* Y-Cu-Sn compound Y2Cu2Sn (space group P4/mbm): DFT-r2SCAN electrons per atom (filled shells, Sn 5p) 3.1, band centre from the Fermi level (filled shells, Sn 5p) -2.60 eV
* V4CoAuC2 (vanadium cobalt gold carbide) (space group P-6m2): DFT-r2SCAN electrons per atom (filled shells, V 3d) 3.9, band centre from the Fermi level (filled shells, V 3d) -2.57 eV, electrons per atom (filled shells, Co 3d) 7.7, band centre from the Fermi level (filled shells, Co 3d) -2.41 eV, electrons per atom (filled shells, Au 5d) 9.6, band centre from the Fermi level (filled shells, Au 5d) -5.09 eV
* Mg-Ag compound Mg5Ag2 (space group Ibam): DFT-r2SCAN electrons per atom (filled shells, Ag 4d) 9.9, band centre from the Fermi level (filled shells, Ag 4d) -5.43 eV
* Ca2NbN3 (space group Cmce): DFT-r2SCAN electrons per atom (filled shells, Nb 4d) 3.1, band centre from the valence band top (filled shells, Nb 4d) -3.09 eV, electrons per atom (filled shells, N 2p) 4.4, band centre from the valence band top (filled shells, N 2p) -1.97 eV
* Hf2W4Al3C3 (hafnium tungsten aluminum carbide) (space group C2/c): DFT-r2SCAN electrons per atom (filled shells, Hf 5d) 3.0, band centre from the Fermi level (filled shells, Hf 5d) -3.16 eV, electrons per atom (filled shells, W 5d) 4.9, band centre from the Fermi level (filled shells, W 5d) -3.71 eV, electrons per atom (filled shells, Al 3p) 2.3, band centre from the Fermi level (filled shells, Al 3p) -3.81 eV
* La-Ir-In compound La3Ir2In3 (space group C2/m): DFT-r2SCAN electrons per atom (filled shells, In 5s) 1.2, band centre from the Fermi level (filled shells, In 5s) -5.67 eV, electrons per atom (filled shells, In 5p) 2.0, band centre from the Fermi level (filled shells, In 5p) -2.13 eV
* half-Heusler VFeSb: DFT-r2SCAN electrons per atom (filled shells, Sb 5p) 3.8, band centre from the Fermi level (filled shells, Sb 5p) -4.02 eV
* C6H8N10O10 (space group P-1): r2SCAN+rVV10 electrons per atom (filled shells, N 2p) 2.9, band centre from the valence band top (filled shells, N 2p) -5.88 eV
* Ti-Zn-Al compound Ti3ZnAl2 (space group P4/mmm): DFT-r2SCAN electrons per atom (filled shells, Ti 3d) 3.0, band centre from the Fermi level (filled shells, Ti 3d) -1.58 eV, electrons per atom (filled shells, Zn 3d) 9.9, band centre from the Fermi level (filled shells, Zn 3d) -7.35 eV, electrons per atom (filled shells, Al 3p) 2.5, band centre from the Fermi level (filled shells, Al 3p) -3.10 eV
* Sc-Ta-Co compound Sc5TaCo6 (space group Immm): DFT-r2SCAN electrons per atom (filled shells, Sc 3d) 2.0, band centre from the Fermi level (filled shells, Sc 3d) -1.85 eV, electrons per atom (filled shells, Ta 5d) 4.1, band centre from the Fermi level (filled shells, Ta 5d) -2.56 eV, electrons per atom (filled shells, Co 3d) 7.9, band centre from the Fermi level (filled shells, Co 3d) -1.87 eV
* LaAg7Zn5 (space group Imm2): DFT-r2SCAN electrons per atom (filled shells, Zn 3d) 10, band centre from the Fermi level (filled shells, Zn 3d) -7.64 eV
* AlCrV2O6 (aluminum chromium vanadium oxide) (space group R3): r2SCAN+U electrons per atom (filled shells, O 2p) 5.1, band centre from the valence band top (filled shells, O 2p) -4.67 eV
* C7H16B9N (space group Cc): r2SCAN+rVV10 electrons per atom (filled shells, C 2p) 2.7, band centre from the valence band top (filled shells, C 2p) -5.34 eV, electrons per atom (filled shells, H 1s) 0.8, band centre from the valence band top (filled shells, H 1s) -4.57 eV, electrons per atom (filled shells, B 2p) 2.3, band centre from the valence band top (filled shells, B 2p) -3.50 eV
* V-Mn-Ga compound VMn2Ga5 (space group I4/mmm): DFT-r2SCAN electrons per atom (filled shells, V 3d) 4.0, band centre from the Fermi level (filled shells, V 3d) -1.47 eV, electrons per atom (filled shells, Mn 3d) 5.8, band centre from the Fermi level (filled shells, Mn 3d) -2.57 eV, electrons per atom (filled shells, Ga 4s) 1.1, band centre from the Fermi level (filled shells, Ga 4s) -7.07 eV
* BiCuMg30O32 (space group P4/mmm): DFT-r2SCAN electrons per atom (filled shells, Bi 6s) 1.7, band centre from the valence band top (filled shells, Bi 6s) -9.92 eV, electrons per atom (filled shells, Bi 6p) 1.4, band centre from the valence band top (filled shells, Bi 6p) -7.67 eV, electrons per atom (filled shells, Cu 3d) 9.9, band centre from the valence band top (filled shells, Cu 3d) -0.64 eV
* Pd5SbSe (space group P4/mmm): DFT-r2SCAN electrons per atom (filled shells, Se 4p) 4.3, band centre from the Fermi level (filled shells, Se 4p) -5.48 eV
* Ba2LaTaO6 (barium lanthanum tantalum oxide) (space group C2/m): DFT-r2SCAN electrons per atom (filled shells, Ba 5p) 5.9, band centre from the valence band top (filled shells, Ba 5p) -10.72 eV, electrons per atom (filled shells, La 5d) 1.3, band centre from the valence band top (filled shells, La 5d) -2.20 eV, electrons per atom (filled shells, La 4f) 0.3, band centre from the valence band top (filled shells, La 4f) -1.15 eV
* antifluorite diberyllium boride: DFT-r2SCAN electrons per atom (filled shells, B 2p) 2.6, band centre from the Fermi level (filled shells, B 2p) -2.88 eV
* CaCo2In3 (space group Cmcm): DFT-r2SCAN electrons per atom (filled shells, Co 3d) 7.8, band centre from the Fermi level (filled shells, Co 3d) -2.24 eV, electrons per atom (filled shells, In 5s) 1.3, band centre from the Fermi level (filled shells, In 5s) -5.73 eV, electrons per atom (filled shells, In 5p) 2.4, band centre from the Fermi level (filled shells, In 5p) -3.12 eV
* La2TiPd9 (space group P4/mmm): DFT-r2SCAN electrons per atom (filled shells, Pd 4d) 9.3, band centre from the Fermi level (filled shells, Pd 4d) -2.95 eV
* Ca-Mg-Au-In compound Ca2Mg3Au2In (space group Cm): DFT-r2SCAN electrons per atom (filled shells, Au 5d) 9.8, band centre from the Fermi level (filled shells, Au 5d) -5.11 eV, electrons per atom (filled shells, In 5s) 1.6, band centre from the Fermi level (filled shells, In 5s) -5.50 eV, electrons per atom (filled shells, In 5p) 3.2, band centre from the Fermi level (filled shells, In 5p) -2.23 eV
* trigonal Fe3B7O13I boracite: r2SCAN+U electrons per atom (filled shells, I 5p) 5.5, band centre from the valence band top (filled shells, I 5p) -2.20 eV
* La-Sn compound La5Sn2 (space group C2/c): DFT-r2SCAN electrons per atom (filled shells, La 5d) 2.2, band centre from the Fermi level (filled shells, La 5d) -1.25 eV, electrons per atom (filled shells, La 4f) 0.1, band centre from the Fermi level (filled shells, La 4f) -0.97 eV, electrons per atom (filled shells, Sn 5s) 1.3, band centre from the Fermi level (filled shells, Sn 5s) -7.09 eV
* K2HgPdF6 (potassium mercury palladium fluoride) (space group P21/c): DFT-r2SCAN electrons per atom (filled shells, K 3p) 6.0, band centre from the valence band top (filled shells, K 3p) -11.46 eV, electrons per atom (filled shells, Hg 5d) 9.8, band centre from the valence band top (filled shells, Hg 5d) -5.06 eV, electrons per atom (filled shells, Pd 4d) 8.4, band centre from the valence band top (filled shells, Pd 4d) -1.04 eV
* La3AlC3 (lanthanum aluminum carbide) (space group Pmma): r2SCAN+rVV10 electrons per atom (filled shells, La 5d) 2.0, band centre from the Fermi level (filled shells, La 5d) -2.39 eV, electrons per atom (filled shells, La 4f) 0.2, band centre from the Fermi level (filled shells, La 4f) -2.03 eV, electrons per atom (filled shells, Al 3p) 2.0, band centre from the Fermi level (filled shells, Al 3p) -1.83 eV
* MnTaS4 (space group C2/m): r2SCAN+rVV10 electrons per atom (filled shells, Mn 3d) 5.3, band centre from the Fermi level (filled shells, Mn 3d) -3.75 eV, electrons per atom (filled shells, Ta 5d) 3.6, electrons per atom (filled shells, S 3p) 4.5, band centre from the Fermi level (filled shells, S 3p) -3.60 eV
* 2H-VS2 (space group P63/mmc): r2SCAN+rVV10 electrons per atom (filled shells, V 3d) 3.8, band centre from the valence band top (filled shells, V 3d) -2.77 eV, electrons per atom (filled shells, S 3p) 4.4, band centre from the valence band top (filled shells, S 3p) -3.39 eV
* Sr3GaSb (strontium gallium antimonide) (space group C2/m): r2SCAN+rVV10 electrons per atom (filled shells, Sb 5p) 4.9, band centre from the Fermi level (filled shells, Sb 5p) -1.88 eV
* La10Os2Br15 (space group P-1): r2SCAN+rVV10 electrons per atom (filled shells, La 5d) 1.9, band centre from the valence band top (filled shells, La 5d) -3.24 eV, electrons per atom (filled shells, La 4f) 0.2, band centre from the valence band top (filled shells, La 4f) -2.86 eV, electrons per atom (filled shells, Os 5d) 6.9, band centre from the valence band top (filled shells, Os 5d) -2.40 eV
* MgCdSeS (space group R3m): r2SCAN+rVV10 electrons per atom (filled shells, Cd 4d) 10, band centre from the valence band top (filled shells, Cd 4d) -7.78 eV, electrons per atom (filled shells, Se 4p) 5.3, band centre from the valence band top (filled shells, Se 4p) -1.93 eV, electrons per atom (filled shells, S 3p) 5.4, band centre from the valence band top (filled shells, S 3p) -2.48 eV
* Nb2WSe2S4 (space group Cm): r2SCAN+rVV10 electrons per atom (filled shells, Nb 4d) 4.0, electrons per atom (filled shells, W 5d) 5.0, band centre from the Fermi level (filled shells, W 5d) -2.86 eV, electrons per atom (filled shells, Se 4p) 4.2, band centre from the Fermi level (filled shells, Se 4p) -3.40 eV, electrons per atom (filled shells, S 3p) 4.4
* La-Co-Au compound La7CoAu2 (space group C2/c): DFT-r2SCAN electrons per atom (filled shells, Au 5d) 9.5, band centre from the Fermi level (filled shells, Au 5d) -4.74 eV